Formula	Functional	Distance between the Nb and N atoms of the reacting bond in the first reactant [Å]	Mayer bond order of the reacting Nb-N bond in the first reactant	net charge on the Nb atom in reactant 1 by Hirshfeld partitioning [e]	Al–H interatomic distance for the bond undergoing reaction in the second reactant [Å]	MBO(Al–H) for the reacting bond in the second reactant	Aluminum partial charge in reactant 2 (Hirshfeld scheme) [e]
the gas-phase ligand exchange Nb(N(CH3)2)5 + AlH3 → NbH(N(CH3)2)4 + AlH2(N(CH3)2)	ωB97X-D3(BJ)	2.03	0.93	0.85	1.59	0.95	0.49